Calculated properties

Ag2 Cu1 O4 S1 (space group I4/mmm); r²SCAN+D4; net magnetic moment μ 0.00 μB per atom
Cr1 O4 Os1 (space group Cmmm); r2SCAN; net magnetic moment μ 0.00 μB per atom